Computed values

r2SCAN predicts that the (010) wurtzite-stannite copper cadmium germanium sulfide surface (No. 31) has an ionization energy of 5.25 eV.
r2SCAN gives the (111) surface of MgF2 (Pa-3) an ionization energy of 9.41 eV.
r2SCAN predicts that the (110) C-type lutetium disilicate surface has an ionization energy of 6.85 eV.
r2SCAN predicts that the (100) surface of MgAl2O4 spinel (Fd-3m) has an ionization energy of 6.53 eV.
r2SCAN predicts that the (001) triclinic Ta₂InBiO₈ surface (No. 2) has an ionization energy of 6.24 eV.
r2SCAN+rVV10 gives the (0001) rhombohedral Sn₂K₂O₃ surface an ionization energy of 2.90 eV.
r2SCAN gives the (001) anti-K2NiF4-type Bi₂Ca₄O surface an ionization energy of 3.72 eV.
r2SCAN+rVV10 gives the (011) orthorhombic strontium selenogallate surface (No. 66) an ionization energy of 6.28 eV.
r2SCAN gives the (0001) ilmenite magnesium metastannate surface an ionization energy of 6.21 eV.
r2SCAN predicts that the (0001) rhombohedral AlSiS surface (No. 166) has an ionization energy of 4.81 eV.
r2SCAN+rVV10 predicts that the (100) orthorhombic lead sulphide surface (No. 62) has an ionization energy of 4.67 eV. When PbS (Fm-3m) is measured, the ionisation energy is 5 eV (photoemission threshold).
r2SCAN+rVV10 gives the (100) surface of Sc2SnTe4 (C2/m) an ionization energy of 4.64 eV.
r2SCAN+rVV10 gives the (001) surface of SrHfN2 (P4/nmm) an ionization energy of 2.69 eV.
r2SCAN+rVV10 gives the (100) surface of Ag2CdGeTe2Se2 (C2) an ionization energy of 5.10 eV.
r2SCAN+rVV10 predicts that the (010) surface of Be2GeSiN4 (Pc) has an ionization energy of 5.75 eV.
r2SCAN+rVV10 gives the (100) orthorhombic Bi₂Te₂S surface (No. 62) an ionization energy of 5.21 eV.
r2SCAN predicts that the (010) surface of CdSiAsP (Cc) has an ionization energy of 5.61 eV.
r2SCAN gives the (121̄) monoclinic TaAgSr₂O₆ surface (No. 11) an ionization energy of 6.10 eV.
r2SCAN predicts that the (110) tetragonal InKSe₂ surface (No. 122) has an ionization energy of 5.37 eV.
r2SCAN+rVV10 gives the (001) surface of CrOF (Pmmn) an ionization energy of 6.97 eV.
r2SCAN predicts that the (0001) rhombohedral ScLiS₂ surface (No. 166) has an ionization energy of 4.41 eV.
r2SCAN+rVV10 predicts that the (001) surface of AgAl3As2Te2 (P-4m2) has an ionization energy of 4.66 eV.
r2SCAN+rVV10 gives the (100) surface of PbLa2Te4 (I-42d) an ionization energy of 4.87 eV.
r2SCAN+U gives the (110) elpasolite CrNaK₂F₆ surface an ionization energy of 5.83 eV.
r2SCAN+rVV10 gives the (101̄0) hexagonal CaOHI surface (No. 186) an ionization energy of 5.88 eV.
r2SCAN gives the (101) surface of Li2ZnF4 (Imma) an ionization energy of 6.69 eV.
r2SCAN gives the (111) surface of Ho2MgGeO6 (P21/c) (remark: 4f levels left out) an ionization energy of 6.73 eV.
r2SCAN gives the (0001) rhombohedral IrGd₆O₁₂ surface (No. 148) an ionization energy of 5.56 eV.
r2SCAN gives the (100) tetragonal Al₂MgTe₄ surface (No. 82) an ionization energy of 5.63 eV.
r2SCAN+rVV10 predicts that the (201̄) monoclinic Ge₃AsP₂ surface (No. 12) has an ionization energy of 5.34 eV.
r2SCAN predicts that the (103) tetragonal Zn₂SrSb₂ surface (No. 139) has an ionization energy of 3.86 eV.
r2SCAN gives the (010) monoclinic Ru₂NaK₃O₈ surface (No. 15) an ionization energy of 4.60 eV.